Calculated properties

C₁₄H₁₈CdO₁₂S₂ (space group P1̄) by r²SCAN+rVV10 -> field gradient Vzz (Cd) 5.31 ×10²¹ V/m², field gradient's asymmetry (Cd) 0.44, field gradient Vzz (S) -20.7 ×10²¹ V/m², field gradient's asymmetry (S) 0.23, quadrupole coupling size (S) 34.7 MHz, highest NQR line (S) 17.5 MHz
Mo2 Rh3 Zn1 (space group P4/mmm) by r2SCAN meta-GGA -> field gradient Vzz (Mo) 1.71 ×10²¹ V/m², field gradient's asymmetry (Mo) 0.00, quadrupole coupling size (Mo) 0.908 MHz, highest NQR line (Mo) 0.272 MHz, field gradient Vzz (Zn) 0.01 ×10²¹ V/m²
Cl6 Gd1 In1 (space group C2) by r²SCAN+rVV10 -> field gradient Vzz (Gd) 5.60 ×10²¹ V/m², field gradient's asymmetry (Gd) 0.29, quadrupole coupling size (Gd) 172 MHz, highest NQR line (Gd) 87.2 MHz, field gradient Vzz (In) -0.77 ×10²¹ V/m², field gradient's asymmetry (In) 0.43
Ag1 Cl6 Cu1 Np1 (space group P3̄1c) by r²SCAN+U+rVV10 -> field gradient Vzz (Cl) -6.77 ×10²¹ V/m², field gradient's asymmetry (Cl) 0.75, quadrupole coupling size (Cl) 13.4 MHz, highest NQR line (Cl) 7.28 MHz